At the DFT (r2SCAN) level, an O vacancy (charge +1; the missing O was bonded to 1 In, 1 Ga and 2 Zn; nearest metals Ga at 1.9 Å, Zn at 2.2 Å, Zn at 2.3 Å, In at 2.5 Å and Zn at 3.3 Å) in amorphous InGaZnO4 (a-InGaZnO4) (remark: not checked against measurements; a learned potential made the glass; it may ionize in a larger cell; this form is never the stable one in HSE06) shows a second-moment width √M2 of the full In, Ga and H ESR hyperfine envelope of 71.9 mT, a square root of the second central moment of the full EPR spectrum due to In, Ga and H hyperfine interactions without the nucleus contributing most of 35.8 mT and a spin PR (fraction of the ~170-atom supercell) of 0.053.